the reaction CH₃CH₂CH₂* → CH₃CH₂CH* + H* on Al-terminated D023-ZrAl₃(110) was studied in harmonic transition-state theory on RPBE//rev-vdW-DF2, where its lg(k_fwd/s⁻¹) at 200 °C equals -0.9, its lg(k_fwd/s⁻¹) at 300 °C equals 1.5, its lg(k_fwd/s⁻¹) at 400 °C equals 3.2 and its base-10 logarithm of the per-site reverse rate constant in s⁻¹ at 300 °C and unit coverages equals 0.6. CH₂C* dissociation to CHC* and H* on NiSi(010) with mixed Ni/Si termination (indexed with b < a < c) was studied in harmonic transition-state theory on optB88-vdW//rev-vdW-DF2 (remark: the same calculation in rev-vdW-DF2 missed its lab check on barriers), where its lg(k_fwd/s⁻¹) at 200 °C equals -0.7, its lg(k_fwd/s⁻¹) at 300 °C equals 1.8, its lg(k_fwd/s⁻¹) at 400 °C equals 3.5 and its base-10 logarithm of the per-site reverse rate constant in s⁻¹ at 300 °C and unit coverages equals 6.8. Within harmonic transition-state theory on RPBE//rev-vdW-DF2, the reaction Ir(C2H4)2(Cp)* → Ir(C2H4)(Cp)* + C2H4* on Ir(211) (remark: an adsorbate's ring lies on the surface, and has nearly left its metal; it probably has a faster way to split; only an estimate, as no saddle converged; further bonds break past the saddle) is found to have a lg(k_fwd/s⁻¹) at 200 °C of 9.3, a lg(k_fwd/s⁻¹) at 300 °C of 9.9, a lg(k_fwd/s⁻¹) at 400 °C of 10.3 and a base-10 logarithm of the per-site reverse rate constant in s⁻¹ at 300 °C and unit coverages of 5.2. Within harmonic transition-state theory on optB88-vdW//rev-vdW-DF2, the reaction Ru(C6H6)(chd)* + O* → Ru(C6H6)* + cyclo[CH(O)CH2CH2CHCHCH]* on Ru(10-15) (chd: 1,3-cyclohexadiene) (remark: the same calculation in rev-vdW-DF2 missed its lab check on barriers; an adsorbate's ring lies on the surface, and has nearly left its metal; only an estimate, as no saddle converged) is found to have a log₁₀(k_1/s⁻¹), forward step, per site with θ = 1 for each adsorbed reactant, T = 200 °C of -5.6, a log₁₀(k_1/s⁻¹), forward step, per site with θ = 1 for each adsorbed reactant, T = 300 °C of -2.2 and a log₁₀(k_1/s⁻¹), forward step, per site with θ = 1 for each adsorbed reactant, T = 400 °C of 0.2. H abstraction from adsorbed AlH(N(CH₃)₃) to give adsorbed Al(N(CH₃)₃) and adsorbed H on the Al-terminated Ni₂Al₃(101̄1) surface was studied in harmonic transition-state theory on r2SCAN+rVV10//rev-vdW-DF2 (remark: the same calculation in rev-vdW-DF2 missed its lab check on barriers), where its lg(k_fwd/s⁻¹) at 200 °C equals 9.6, its lg(k_fwd/s⁻¹) at 300 °C equals 10.2, its lg(k_fwd/s⁻¹) at 400 °C equals 10.6 and its base-10 logarithm of the per-site reverse rate constant in s⁻¹ at 300 °C and unit coverages equals 7.4. Within harmonic transition-state theory on rev-vdW-DF2, the reaction WBr5* → WBr4* + Br* on Si-terminated tetragonal WSi2(112) precovered with 4.8 CH3 per nm² (1.24 nm² cell) (remark: this method missed its lab check on clean surfaces' barriers; the surface itself rearranges; the layer rearranges into a higher form than its reference, and a lower one may exist; may be too fast, as any rise to the separated fragments isn't counted) is found to have a lg(k_fwd/s⁻¹) at 200 °C of 9.3, a lg(k_fwd/s⁻¹) at 300 °C of 9.9 and a lg(k_fwd/s⁻¹) at 400 °C of 10.4. Within harmonic transition-state theory on rev-vdW-DF2, the reaction Rh(cod)(Cp)* → Rh(cyclo[CCHCHCHCH])(cod)* + H* on Rh(111) precovered with 7.6 O per nm² (1.57 nm² cell, cod: 1,5-cyclooctadiene) (remark: this method missed its lab check on clean surfaces' barriers; the layer rearranges into a higher form than its reference, and a lower one may exist; the layer has a lower arrangement that the search missed; the search may have missed a lower arrangement of the layer; may be too fast, as any rise to the separated fragments isn't counted) is found to have a lg(k_fwd/s⁻¹) at 200 °C of 8.3, a lg(k_fwd/s⁻¹) at 300 °C of 9.2 and a lg(k_fwd/s⁻¹) at 400 °C of 9.8. Within harmonic transition-state theory on optB88-vdW//rev-vdW-DF2, the elementary reaction SiCl₂N(CH₃)₂* → N(CH₃)₂* + SiCl₂* on the Sc–Si termination of ScSi(010) (indices for a cell with c < a < b) (remark: the same calculation in rev-vdW-DF2 missed its lab check on barriers; further bonds break past the saddle) is found to have a lg(k_fwd/s⁻¹) at 200 °C of 4.4, a lg(k_fwd/s⁻¹) at 300 °C of 5.9, a lg(k_fwd/s⁻¹) at 400 °C of 7.0 and a base-10 logarithm of the per-site reverse rate constant in s⁻¹ at 300 °C and unit coverages of 2.9.